Computed values

compound & space group & system & functional & remark & result \\
\hline
Ga$_{2}$PAs & P3m1, trigonal & +1.12% shear strain between [11-20] and [1-100] & r2SCAN & - & wavenumber of the lowest-lying optical phonon at the Brillouin zone centre (negative if imaginary) 43.05 cm^-1 \\
GaScIn$_{2}$N$_{4}$ & Cm, monoclinic & -2% biaxial strain in the (100) plane & PBEsol & - & wavenumber of the lowest-lying optical phonon at the Brillouin zone centre (negative if imaginary) 123.4 cm^-1 \\
Ag$_{2}$MgSnCl$_{6}$ & R3, rhombohedral & - & PBEsol & - & wavenumber of the lowest-lying optical phonon at the Brillouin zone centre (negative if imaginary) 39.72 cm^-1; average high-frequency dielectric constant 4.356; static refractive index n(0) averaged over directions 2.087; extraordinary minus ordinary refractive index -0.027 \\
MnFeInGa & Pmmm, orthorhombic & -2% biaxial strain in the (010) plane & SevenNet-l3i5 (machine-learned potential) & doubtful: it relaxed to a cell whose proportions differ from the given one's by over 8% & wavenumber of the lowest-lying optical phonon at the Brillouin zone centre (negative if imaginary) 76.62 cm^-1 \\
Cu2In2SeSTe2 & C2 & - & PBEsol & - & wavenumber of the lowest-lying optical phonon at the Brillouin zone centre (negative if imaginary) 53.29 cm^-1 \\
cubic perovskite BaMoO$_{3}$ & - & +3.6% biaxial strain in the (001) plane & PET-MAD-S 1.6 (machine-learned potential) & - & wavenumber of the lowest-lying optical phonon at the Brillouin zone centre (negative if imaginary) 126.5 cm^-1 \\
CdZn$_{4}$Se$_{4}$Te & R3m, rhombohedral & at 0.5 GPa & CHGNet 0.3.0 (machine-learned potential) & - & wavenumber of the lowest-lying optical phonon at the Brillouin zone centre (negative if imaginary) 14.48 cm^-1 \\
BaRhIrGa$_{2}$ & I$\bar{4}$m2, tetragonal & - & PBEsol & - & wavenumber of the lowest-lying optical phonon at the Brillouin zone centre (negative if imaginary) 91.48 cm^-1; ab-plane electron-phonon resistivity at 300 K 33.15 uOhm cm; phonon resistivity ρ$_{ph}$ parallel to c at T = 300 K 38.79 uOhm cm; electron-phonon coupling parameter 0.231; electronic mean free path ℓ at 300 K 12.03 nm \\
HfZr$_{2}$TiN$_{2}$ & Amm2, orthorhombic & - & PBEsol & - & wavenumber of the lowest-lying optical phonon at the Brillouin zone centre (negative if imaginary) 50.06 cm^-1; electron-phonon coupling parameter 0.418; electronic mean free path ℓ at 300 K 5.104 nm \\
HfPdAgGa & F-43m & - & HSE06 & - & wavenumber of the lowest-lying optical phonon at the Brillouin zone centre (negative if imaginary) 104.2 cm^-1 \\
FeAu$_{7}$ & Fm$\bar{3}$m, cubic & - & PBEsol & not the ground state & wavenumber of the lowest-lying optical phonon at the Brillouin zone centre (negative if imaginary) 38.97 cm^-1 \\
Cs$_{2}$PtF$_{4}$Cl$_{2}$ & I4/mmm, tetragonal & -2% uniaxial strain along [001] & r2SCAN & - & wavenumber of the lowest-lying optical phonon at the Brillouin zone centre (negative if imaginary) 37.74 cm^-1; average high-frequency dielectric constant 2.750; static refractive index n(0) averaged over directions 1.658; extraordinary minus ordinary refractive index 0.183 \\
Zn$_{4}$S$_{3}$Te & R3m, rhombohedral & -1.5% uniaxial strain along [0001] & HSE06 & - & wavenumber of the lowest-lying optical phonon at the Brillouin zone centre (negative if imaginary) 42.14 cm^-1 \\
orthorhombic copper germanate & Pmma, orthorhombic & -0.5% uniaxial strain along [010] & rVV10 & not the ground state & wavenumber of the lowest-lying optical phonon at the Brillouin zone centre (negative if imaginary) 58.30 cm^-1 \\
MnCo₂AuN & P4/mmm & - & HSE06 & - & wavenumber of the lowest-lying optical phonon at the Brillouin zone centre (negative if imaginary) 140.5 cm^-1 \\
Cd$_{3}$ZnSe$_{3}$Te & Pm, monoclinic & -2.4% biaxial strain in the (010) plane & r2SCAN & - & wavenumber of the lowest-lying optical phonon at the Brillouin zone centre (negative if imaginary) 32.87 cm^-1 \\